Calculated properties

Ta3MoGeP3 [Amm2] was studied in PET-OMAD-S (machine-learned potential), where its isotropic shear modulus μ (Hill approximation) equals 107.7 GPa, its Hill Young's modulus EH equals 272.4 GPa, its Poisson's ratio νH in the Hill approximation equals 0.265, its longitudinal acoustic velocity (polycrystalline average) equals 5.593 km/s, its polycrystalline shear wave velocity equals 3.162 km/s and its Debye temperature from elastic wave velocities equals 419.9 K.